First-principles data

BaPtAlSn2 (Imm2, #44) / MACE-MPA-0 (machine-learned potential) / volume per atom 25.9 A^3/atom